First-principles data

Calculations on solid C6H18Cl2NSbSi2 (SMILES C[Si](C)(C)[N]([Sb]([Cl])[Cl])[Si](C)(C)C) (molecular lattice, space group P32, primitive-cell Z = 9) with rev-vdW-DF2 yield a Sb-Cl bond length (avg.) of 2.446 Å, a Sb-N bond length (avg.) of 2.031 Å, a Si-N bond length (avg.) of 1.779 Å, a Si-C bond length (avg.) of 1.879 Å, a closest intermolecular Sb···Sb contact of 4.23 Å and a nearest Sb–Cl distance between neighboring molecules of 3.61 Å.